Simulation summary

crystal, symmetry, method, average volume per atom [Å^3/atom]
LaCuGa6, No. 123, HSE06, 18.8
ordered TiGe0.5Si0.5, No. 51, LDA, 16.6